Simulation summary

the gas-phase dissociative ionization e⁻ + PtCpMe3 → PtCpMe2⁺ + CH3 + 2 e⁻ was studied in B2GP-PLYP-D3(BJ)//ωB97X-D3(BJ) (remark: not checked against measurements), where its thermochemical threshold Eth(0 K) equals 9.12 eV.

the gas-phase dissociative ionization e⁻ + ScCl2(NEt2) → ScCl(NEt2)⁺ + Cl + 2 e⁻ was studied in ωB97M-V//ωB97X-D3(BJ) (remark: not checked against measurements), where its thermochemical threshold Eth(0 K) equals 11.04 eV.

Within CCSD(T)//ωB97X-D3(BJ), the gas-phase ion-pair formation e⁻ + AlMe2(Me-amd) → AlMe(Me-amd)⁺ + CH3⁻ + e⁻ (Me-amd: N,N'-dimethylacetamidinato) (remark: not checked against measurements) is found to have a thermochemical threshold Eth(0 K) of 8.53 eV.

Within r²SCAN-D4//ωB97X-D3(BJ), the gas-phase ion-pair formation e⁻ + Hf(CF3)(NMe2)3 → Hf(CF3)(NMe2)2⁺ (rearranged) + NMe2⁻ + e⁻ (remark: not checked against measurements) is found to have a thermochemical threshold Eth(0 K) of 7.86 eV.

Within ωB97M-V//ωB97X-D3(BJ), the gas-phase dissociative ionization e⁻ + NbF4(OtBu) → NbF4⁺ + OtBu + 2 e⁻ (remark: not checked against measurements) is found to have a thermochemical threshold Eth(0 K) of 12.28 eV.

Within CCSD(T)//ωB97X-D3(BJ), electron-impact ion-pair formation from the gas-phase AlBr3–pyridine adduct, giving AlBr2(py)⁺ and the Br⁻ anion with the electron scattered (py: pyridine) (remark: not checked against measurements) is found to have a thermochemical threshold Eth(0 K) of 6.78 eV.

Within CCSD(T)//ωB97X-D3(BJ), the gas-phase ion-pair formation e⁻ + GeMe3(O2CH) → GeMe3⁺ + O2CH⁻ + e⁻ (remark: not checked against measurements) is found to have a thermochemical threshold Eth(0 K) of 7.51 eV.

the gas-phase dissociative ionization e⁻ + Cu(dmae)2 → Cu(dmae)⁺ + dmae + 2 e⁻ (dmae: 2-dimethylaminoethoxo) was studied in r²SCAN-D4//ωB97X-D3(BJ) (remark: not checked against measurements), where its thermochemical threshold Eth(0 K) equals 10.47 eV.

the gas-phase dissociative ionization e⁻ + MoO2Cl(NMe2) → MoO2Cl + NMe2⁺ (rearranged) + 2 e⁻ was studied in r²SCAN-D4//ωB97X-D3(BJ) (remark: not checked against measurements), where its thermochemical threshold Eth(0 K) equals 9.62 eV.

Within CCSD(T)//ωB97X-D3(BJ), the gas-phase ion-pair formation e⁻ + HiPr-fmd → iPr-fmd⁺ (rearranged) + H⁻ + e⁻ (parent molecule: N,N'-diisopropylformamidine) (remark: not checked against measurements) is found to have a thermochemical threshold Eth(0 K) of 9.00 eV.

the gas-phase dissociative electron attachment e⁻ + ScCl2(NMe2) → ScCl2 + NMe2⁻ was studied in PBE0-D3(BJ)//ωB97X-D3(BJ) (remark: not checked against measurements), where its thermochemical threshold Eth(0 K) equals 3.48 eV.

the gas-phase dissociative electron attachment e⁻ + SeCl(OSiMe3) → Se(OSiMe3) + Cl⁻ was studied in r²SCAN-D4//ωB97X-D3(BJ) (remark: not checked against measurements), where its thermochemical threshold Eth(0 K) equals -0.88 eV.